Calculated properties

LiGaSTe (Cc)
functional: HSE
calculated density: 3.985 g/cc
avg. NN distance r_NN: 2.417 Å
a: 8.442 Å
b-axis lattice constant: 8.476 Å
cell parameter along the c axis: 6.781 Å
β (conventional cell): 125.7 deg

GeO6TaY (No. 163)
functional: GGA-PBEsol
remark: without LO-TO splitting
maximum zone-center phonon frequency (no LO-TO splitting): 747 cm-1

CaFeN2Sr (No. 12), uniaxial strain ε = -2.25% along [100]
functional: HSE
mean atomic volume: 17.8 Å^3/atom

In3SiSn4 (No. 65)
functional: PET-OMAD-S (machine-learned potential)
remark: doubtful
incompressibility: 50 GPa